| Crystal | Case | Functional | Remark | Segregation energy referenced to the identical defect in bulk CuAl<sub>2</sub> (negative values favor segregation) [eV] |
|---|---|---|---|---|
| diffusion of the interstitial H along the coincidence interface of Al-terminated θ-CuAl2(001) with O-terminated α-quartz SiO2(0001) | 3:5 lattice match, 15° rotation, strains of 3.5% and -0.4% in SiO<sub>2</sub> | RPBE | the same calculation in r2SCAN missed its lab check; an idealized interface | -0.62 |